Simulation summary

At the r2SCAN meta-GGA level, a (101)-oriented MgBaGe surface (P4/nmm, tetragonal) (Ba-terminated, with Mg beneath) shows a γ_surf of 0.75 J m⁻². According to r2SCAN meta-GGA, the (001) surface of ThCo (Cmcm) (ending in ThCo over ThCo) has a γ_surf of 1.55 J m⁻². At the r2SCAN meta-GGA level, the (001) surface of keutschite (Cu2AgAsS4) (terminated by half a plane of Cu, with 2 S beneath) shows a γ_surf of 0.37 J m⁻². At the r2SCAN meta-GGA level, a (110)-oriented chalcopyrite CuTlS2 surface (I-42d, tetragonal) (S-terminated, with TlCu beneath) shows a γ_surf of 0.41 J m⁻². According to r2SCAN meta-GGA, a (111)-oriented Heusler GaTiCo2 surface (terminated by half a plane of Ti, with Co beneath) has a γ_surf of 2.80 J m⁻². At the r2SCAN meta-GGA level, a (10-10)-oriented SnCdCa surface (P-62m, hexagonal) (Ca-terminated, with Sn beneath) shows a γ_surf of 0.91 J m⁻². According to r2SCAN meta-GGA, the (100) surface of zirconium oxide phosphate (Zr2O(PO4)2) (Cmce, orthorhombic) (terminated by 2 O, with Zr2O5P2 beneath) has a γ_surf of 0.61 J m⁻². At the r2SCAN meta-GGA level, a (102)-oriented Mg4CaSi3 surface (P4/mmm, tetragonal) (Mg-terminated, with Si beneath) shows a γ_surf of 0.77 J m⁻². According to r2SCAN meta-GGA, a (010)-oriented Sn3Ca3Sr4N2 surface (Cmmm, orthorhombic) (Sn-terminated, with Sr beneath) has a γ_surf of 0.74 J m⁻². At the r2SCAN meta-GGA level, a (100)-oriented PdScY surface (Pnma, orthorhombic) (Pd-terminated, with Sc beneath) shows a γ_surf of 1.35 J m⁻². At the r2SCAN meta-GGA level, a (100)-oriented PdZrHfMg surface (P4mm, tetragonal) (terminated by half a plane of ZrPd, with MgHf beneath) shows a γ_surf of 1.82 J m⁻². At the r2SCAN meta-GGA level, a (100)-oriented Ga3PdMg3 surface (C2/m, monoclinic) (terminated by half a plane of Mg, with Pd beneath) shows a γ_surf of 1.07 J m⁻².